Computed values

wurtz-stannite Cu₂HgSiSe₄; r2SCAN; large-polaron binding energy for holes: 10 meV; binding energy Eb of the Frohlich electron polaron: 4 meV
CaB4O7 (Pmn21); r2SCAN; large-polaron binding energy for holes: 568 meV; binding energy Eb of the Frohlich electron polaron: 394 meV
CdZn₇Se₈ (F-43m, #216); r2SCAN; large-polaron binding energy for holes: 28 meV; binding energy Eb of the Frohlich electron polaron: 11 meV
Lu₄Hf₃O₁₂ (P-1, #2); r2SCAN; large-polaron binding energy for holes: 422 meV; binding energy Eb of the Frohlich electron polaron: 216 meV
Sr3Al2As4 (C2/c); r2SCAN; large-polaron binding energy for holes: 22 meV; binding energy Eb of the Frohlich electron polaron: 31 meV
ZnSiAsP (I2₁2₁2₁, #24); r2SCAN; large-polaron binding energy for holes: 7 meV; binding energy Eb of the Frohlich electron polaron: 7 meV
3R-AgAlO₂; r2SCAN; large-polaron binding energy for holes: 123 meV; binding energy Eb of the Frohlich electron polaron: 68 meV
BaCu2Te2 (Pnma); r2SCAN; large-polaron binding energy for holes: 11 meV; binding energy Eb of the Frohlich electron polaron: 13 meV
ScGa7N8 (Cm); r2SCAN; large-polaron binding energy for holes: 119 meV; binding energy Eb of the Frohlich electron polaron: 41 meV
MgCdTeSe (R3m); r2SCAN; large-polaron binding energy for holes: 30 meV; binding energy Eb of the Frohlich electron polaron: 14 meV
monoclinic Dy2O3 (C2/m); r2SCAN; large-polaron binding energy for holes: 308 meV; binding energy Eb of the Frohlich electron polaron: 191 meV
CdZn3Se4 (Amm2); r2SCAN; large-polaron binding energy for holes: 24 meV; binding energy Eb of the Frohlich electron polaron: 11 meV